Calculated properties

When the Sc3NiAu2(10-10) surface in P-3m1 (8.0 Å thick film) is calculated with DFT-HSE06, the density of states within about 0.2 eV of the Fermi level is 0.491 states/eV per atom.
We ran PET-OMAD-S (machine-learned potential) on lanthanum replacing vanadium in VRh3 in Pm-3m (1/8 substitution) and found that its substitution energy is 1.41 eV.
We ran DFT (LDA) on BaIrP in P213 and found that its density of states within about 0.4 eV of the Fermi level is 0.313 states/eV per atom.
We ran rVV10 on a sheet of ThOI2 in R3m (4 layers) and found that its cleavage energy is 0.34 J/m².
When an ultrathin sheet of Si2Te3 (disilicon tritelluride) is calculated with DFT-r2SCAN (remark: doubtful), the work function is 4.79 eV.
When a slab cut parallel to the (001) plane of RaCrS2 (approximately 9 Å thick, indexed in the ordered unit cell, with O on the outermost S sites) is calculated with DFT-HSE06, the net moment is 1.00 μB per atom.
We ran DFT-r2SCAN on arsenic replacing tin (5-fold site) in Ba3Au8Sn3 in P-1 (1/6 substitution) and found that its lattice constant a is 4.727 Å, its lattice constant b is 9.340 Å, its lattice constant c is 9.359 Å and its change in volume per atom is -0.840 %.
When the (001) surface of YZr5In6 in Immm (6.7 Å film) is calculated with optPBE-vdW (remark: doubtful: it includes the strain energy of another functional's geometry), the surface energy is 1.36 J/m².
When a (100) film of BaTiNiAs2 (about 12 Å thick, with Ta for the outermost Ti) is calculated with DFT-PBEsol, the density of states within about 0.2 eV of the Fermi level is 0.467 states/eV per atom, the spin polarisation near the Fermi level is -0.75 % and the largest spin moment on one atom is 0.424 μB.
We ran DFT-HSE06 on a neutral nitrogen interstitial in Pd12CuSn6 in R-3 (pure-element reservoirs, 38-atom supercell) (remark: doubtful: it includes the strain energy of another functional's geometry) and found that its defect formation energy is 2.75 eV.
We ran DFT-PBEsol on a neutral Cs interstitial in Cs3MnI5 in I4/mcm (36-atom cell) and found that its calculated widest gap near the Fermi level is 2.137 eV and its calculated gap between filled and empty levels is 0.000 eV.
We ran DFT-HSE06 on ScAuAl in P-62c and found that its volume is 18.5 Å³ per atom.
We ran DFT-PBEsol on neutral antisite zinc on the magnesium sublattice in MgPd5Zn2 in I4/mmm (32 atoms/cell) and found that its density of states within about 0.4 eV of the Fermi level is 0.310 states/eV per atom.
We ran SCAN+rVV10 on a (10-10)-oriented surface of Fe (elemental iron) in P6/mmm (4.5 Å thick film) and found that its net moment is 2.88 μB per atom.
We ran DFT-r2SCAN on antimony replacing sulfur (next to 3 Cd and 1 Hg) in Cd5HgS2Se4 in P3 (16.7% Sb doping) and found that its lattice constant a is 7.444 Å, its lattice constant c is 7.064 Å, its mean distance from the doped site to its 4 nearest neighbours is 2.753 Å and its change in volume per atom is 1.731 %.
We ran MS-PBEl on an ultrathin sheet of InBiS in C2/m (2L) and found that its ionization potential is 4.68 eV.
We ran DFT-HSE06 on a slab cut parallel to the (010) plane of Ag2PdF4 (thickness ≈ 9 Å, indices referred to the ordered cell) and found that its ionization potential is 7.16 eV.
We ran GAM on a slab cut parallel to the (100) plane of Cu5Zn2Al (~7 Å thick ({110} of the parent tetragonal lattice)) (remark: doubtful) and found that its density of states within about 0.2 eV of the Fermi level is 0.387 states/eV per atom.
When YLu3W4N12 in C2 is calculated with DFT-r2SCAN, the volume is 15.1 Å³ per atom.
We ran DFT-HSE06 on a neutral zinc vacancy defect in SnZnSe2 in Pmmn (32 atoms/cell) and found that its calculated widest gap near the Fermi level is 1.455 eV and its calculated gap between filled and empty levels is 0.000 eV.
We ran HISS on the Cs2PaF7(001) surface in C2/c (13.9 Å thick film) and found that its electron affinity is 2.74 eV.
We ran PET-OMat-S (machine-learned potential) on the neutral carbon self-interstitial in Ti2CSi in P63/mmc (pure-element reservoirs, 32-atom supercell) and found that its defect formation energy is 0.88 eV.
We ran AM05 on Nb2MoCN2 in P3m1 and found that its density of states within about 0.4 eV of the Fermi level is 0.233 states/eV per atom.
We ran PET-OMAD-S (machine-learned potential) on a neutral As-on-In antisite (site 2 of 3) in In3Ga3AlAs7 in P1 (28-atom cell, from the pure elements) and found that its defect formation energy is 1.49 eV.